DFT results

Compound & System & Method & Remark & Ru 3d5/2 core-level binding energy (CLBE, Fermi-level reference, aligned to one measured peak) [eV] & EB(Ru 3d5/2) − EB(substrate Ru 3d5/2) [eV] \\
\hline
uncovered (0001) face of ruthenium & surface Ru atom (bonded to 9 Ru, and to W of the adsorbate; level with the adsorbate-free surface's top heavy atom) beside the adsorbed product of the step W(CO)6 → W(CO)5* + CO*, coverage 0.99 per nm² & RPBE ΔSCF on r2SCAN+rVV10 geometries & its lab check passed, but had no case like this; the product may have lower forms & 279.67 & -0.32 \\